First-principles data

Ce2PI2 [P-3m1] by r2SCAN+rVV10 => total DOS at the Fermi energy calculated with SOC 0.46 per eV per atom